First-principles data

crystal & space group & case & theory & volume [A^3/atom] \\
\hline
InGa3Al3As7 & R3m & -1.5% biaxial strain in the (0001) plane & r2SCAN+D4 & 22.8 \\
Pb2LiCuS2F2 & P-4m2 & - & HSE & 17.4 \\
MgPt4PdSb & P4/mmm & +1.5% biaxial strain in the (001) plane & GGA-PBEsol & 16.8 \\
Zr4CuNi & I422 & - & PET-OMat-S (machine-learned potential) & 18.7 \\
VMo$_5$ & Cmmm, no. 65 & - & GGA-PBEsol & 14.9 \\
TiMoCN & R3m, no. 160 & at 6 GPa & r²SCAN & 9.8 \\
ScAuPd & P4/mmm & - & GGA-PBEsol & 17.1 \\
La$_6$GeTe$_3$S$_2$ & C2/m, no. 12 & +1.2% uniaxial strain along [010] & HSE & 30.5 \\